First-principles data

Task: estimate the HSE06+D3(BJ) result for MoS$_8$V$_2$ (Cmm2, #35) (at 1.5 GPa).
Answer: N(E) within ~0.4 eV of E$_F$ 0.207 states/eV per atom

Task: estimate the PET-OMat-S (machine-learned potential) result for Mg4ZrTaFe2Rh8 (I4/mmm) (remark: without LO-TO splitting).
Answer: highest Γ-point phonon frequency 346 1/cm

Q: What does PBEsol give for As$_2$CaCu$_2$Sr (P$\bar{3}$m1, #164) (+1.5% uniaxial strain along [0001])?
A: The mean atomic volume is 20.6 Å³ per atom.

Task: estimate the r2SCAN result for Zr5VC6 (C2/m) (-0.75% biaxial strain in the (001) plane).
Answer: N(E) within ~0.4 eV of E$_F$ 0.258 states/eV per atom, E(ε) − E(0) 2.353 meV per atom and mean in-plane stress (negative in compression) -4.049 GPa

Task: estimate the MACE-MPA-0 (machine-learned potential) result for RhGa2 (P4/mmm).
Answer: C$_{44}$ 38.30 GPa, Voigt-Reuss-Hill Poisson ratio ν$_{VRH}$ 0.321, v$_L$ (polycrystal) 4.893 km/s, polycrystalline shear wave velocity 2.512 km/s and elastic Debye temperature θ$_D$ 324.5 K

Task: estimate the OFR2 result for GeLi$_8$ (I4/mmm, #139).
Answer: formation energy per atom -0.14 eV atom⁻¹

Q: What does HSE06 give for La6GdSe8 (Fm-3m) (-2.4% biaxial strain in the (001) plane)?
A: The mean atomic volume is 28.3 Å³ per atom.

Task: estimate the TASK result for HfZrTi2O8 (P-42m).
Answer: optical transition energy (median) 7.620 eV

Task: estimate the r2SCAN result for LiS8 (Cm).
Answer: mean atomic volume 22.1 Å³ per atom

Task: estimate the PBEsol result for BiPSSr$_4$ (I4mm, #107).
Answer: average electron effective mass 0.09 m₀

Q: What does PBEsol give for Ba5SrLa2In8 (I4/mmm) (-1% biaxial strain in the (100) plane)?
A: The N(E) within ~0.4 eV of E$_F$ is 0.733 states/eV per atom, the E(ε) − E(0) is 1.770 meV per atom and the mean in-plane stress (negative in compression) is -0.833 GPa.

Q: What does PBEsol give for Ba2TiSnO6 (Fm-3m)?
A: The mean atomic volume is 13.3 Å³ per atom.